First-principles data

## Pt2Si (I4/mmm), in shear on (011) along [100], other stresses relaxed
r2SCAN meta-GGA results
remark: not checked against measurements; the crystal gives way abruptly
engineering shear strain γ at the ideal shear strength: 8.3 %

## β-silicon carbide, nitrogen in an interstitial position, 3C polytype, charge -1, C1 symmetry, local vibrational mode: the highest of 2
RPBE at r²SCAN's lattice results
harmonic vibrational wavenumber: 1331 cm-1

## Si(110) with a monolayer of H (one on each outermost Si atom), etch step (*Si)(*SiH)2Si(OH) + HF(g) → (*SiH)2SiF(OH) + *SiH (HF breaking the Si-Si back bond), 1.25 nm² cell
HSE06-D3(BJ)//r²SCAN+rVV10 results
remark: r2SCAN+rVV10 missed its lab check on barriers
E_act (adsorbed reactants → TS): 2.10 eV
ΔE_TS vs. isolated reactants: 1.67 eV
E_a,rev: 2.40 eV

## zircon-type ZrSiO4, phosphorus-vacancy pair (P_Si–V_O), charge 0, spin 1/2, about Cs symmetry, nucleus: O with 1 P at 1.63 Å and 2 Zr at 2.16 to 2.25 Å, 4.31 Å from the atom with the most spin, mean of 2 alike
HSE06 hybrid DFT results
¹⁷O principal hyperfine coupling constant (smallest in magnitude): -24.9 MHz
intermediate-magnitude principal value of the ¹⁷O hyperfine tensor: -25.2 MHz
largest-magnitude principal value of the ¹⁷O hyperfine tensor: -35.3 MHz
core-polarization contribution to the ¹⁷O isotropic hyperfine coupling constant: 2.08 MHz